- AlInP2 (space group P-4m2): DFT (LDA) (remark: doubtful: it includes the strain energy of another functional's geometry) ΔH_mix relative to InP (F4̄3m) and AlP (F4̄3m) 9.807 meV per atom